{"formula": "Ag at the [11̄0]-tilt Σ11 (113) symmetric grain boundary in fcc Ir", "case": "solute coverage 1.17 atoms/nm²", "xc": "PBEsol", "remark": "the same calculation in r2SCAN missed its lab check", "segregation energy from its most stable site in bulk Ir (negative if bound) (most stable site) [eV]": -0.43}